DFT results

Within HSE06+D3(BJ)//r²SCAN+rVV10, a 6-atom In cluster on Si(100)-(2×1), with one H on each dimer atom (lowest form found, unreacted with the surface) (remark: the same calculation in r2SCAN+rVV10 missed its lab check; a larger cell may hold a lower, longer shape; rests on an intact structure that is metastable against reacting with the surface) is found to have a binding energy per atom against free atoms (positive if bound) of 1.83 eV and an energy to split into adsorbed clusters of 4 and 2 atoms of 1.34 eV.